formula	space group	theory	enthalpy of mixing ΔH<sub>mix</sub> from the F-43m end members HfRhAs and HfIrAs [meV/atom]
Hf<sub>2</sub>IrRhAs<sub>2</sub>	P-4m2	LAK	0.389